Calculated properties

## Nb1 O3 Pb1 (Pm-3m, #221), using the BaNbO3 cell parameters
PBEsol results
mean distance to the closest neighbouring atom: 2.205 Å
average Pb-site bond length (12 nearest neighbors): 2.880 Å

## Be1 Ta1 (Cmcm, #63), using the BeZr cell parameters
r2SCAN results
mean distance to the closest neighbouring atom: 2.508 Å
average Ta-site bond length (13 nearest neighbors): 2.963 Å

## Al2 Cu1 Ni1 Pt2 Ti2 (P-4m2, #115), -3% strain along [001], no Poisson relaxation
PBEsol results
mean distance to the closest neighbouring atom: 2.591 Å
shortest Ni–X distance (X in the first shell): 2.583 Å
longest center-to-vertex distance in the Ni coordination polyhedron: 2.599 Å

## Ru4 Ta2 W3 (P-3m1, #164), using the Ta2W3Mo4 cell parameters
r2SCAN results
mean distance to the closest neighbouring atom: 2.615 Å
average Ru-site bond length (8 nearest neighbors): 2.787 Å

## Au1 Cl5 Fr2 (P4/mmm, #123), using the Fr2CuCl5 cell parameters
PBEsol results
mean distance to the closest neighbouring atom: 2.721 Å
average Au-site bond length (6 nearest neighbors): 2.451 Å

## Cd4ZnS4Se (R3m), +3.6% biaxial strain in the (0001) plane, other dimensions held
r2SCAN results
mean distance to the closest neighbouring atom: 2.539 Å
shortest Zn–X distance (X in the first shell): 2.358 Å
longest center-to-vertex distance in the Zn coordination polyhedron: 2.578 Å

## Ti1 Zr3 (P4/mmm, #123), using the TiTa3 cell parameters
PBEsol results
mean distance to the closest neighbouring atom: 2.823 Å
average Zr-site bond length (8 nearest neighbors): 2.823 Å

## Al1 Ca1 Lu2 O1 (P4/mmm, #123), using the CaY2AlO cell parameters
r2SCAN results
mean distance to the closest neighbouring atom: 2.562 Å
average Lu-site bond length (2 nearest neighbors): 2.375 Å

## Al1 Ga5 P1 Sb5 (P3m1, #156), using the Ga5AlPAs5 cell parameters
r2SCAN results
mean distance to the closest neighbouring atom: 2.416 Å
average Sb-site bond length (4 nearest neighbors): 2.465 Å

## Ni4BC (P4/mmm), on the lattice of Ag4BC
PBEsol results
mean distance to the closest neighbouring atom: 2.376 Å
average Ni-site bond length (4 nearest neighbors): 2.396 Å

## La2 P1 Sb1 (P4/mmm, #123), using the La2AsSb cell parameters
r2SCAN results
mean distance to the closest neighbouring atom: 3.196 Å
average P-site bond length (6 nearest neighbors): 3.196 Å

## Pd1 Pt1 Sc1 Y1 (Amm2, #38), using the YScPdCu cell parameters
r2SCAN results
mean distance to the closest neighbouring atom: 2.801 Å
average Pt-site bond length (9 nearest neighbors): 2.872 Å